## Al2 Ba1 O8 Si2 [R3̄, no. 148]
DFT-HSE06 results
computed band gap: 6.98 eV

## C1 N2 O1 Sr2 [R3̄m, no. 166]
DFT-r2SCAN results
ΔE_f: -1.62 eV/atom